[r2SCAN+rVV10 on rescaled r2SCAN geometries] molybdenum monophosphide (MoP) (space group P6̄m2), B in an interstitial position, B incorporated from B₂H₆ with loss of H₂, at its preferred site coordinated to 3 P and 6 Mo (remark: not checked against measurements): E_sol (no ZPE) = 2.48 eV, solution energy including r2SCAN zero-point energy = 2.13 eV
[r2SCAN+rVV10] a bilayer of GaSe-type Ga2SSe (S-Ga-Ga-Se from the bottom) in AbbA AccA stacking, sites lettered from the bottom, anions in capitals (remark: not checked against measurements): energy relative to AbbA BaaB stacking = 64.54 meV per unit cell, vdW gap d_vdW (atomic plane to atomic plane) = 3.892 Å, Δφ (electrostatic potential in vacuum, above minus below) = 450.1 mV
[DFT-r2SCAN] amorphous In-Ga-Zn oxide (In:Ga:Zn = 1:1:2), O atom (bonded to 1 In, 2 Ga and 1 Zn at 1.90 to 2.41 Å), defect-free, quenched sample 8 (remark: such values missed their lab check; a learned potential made the glass): ¹⁷O C_Q = 2.23 MHz, quadrupolar asymmetry = 0.79
[DFT-r2SCAN] amorphous In-Ga-Zn oxide (In:Ga:Zn = 5:1:3), O atom (bonded to 1 In, 1 Ga and 1 Zn; 3.28 Å from the defect) at an O vacancy holding one H (charge -1; as H on metal; the missing O was bonded to 2 In, 1 Ga and 1 Zn; nearest metals Ga at 1.8 Å, In at 2.1 Å, In at 2.2 Å, Zn at 2.2 Å and In at 3.5 Å) (remark: such values missed their lab check; a learned potential made the glass; it may ionize in a larger cell; metals trap two of the electrons, and in HSE06 such forms are almost never as stable as charge +1): ¹⁷O C_Q = 4.52 MHz, quadrupolar asymmetry = 0.22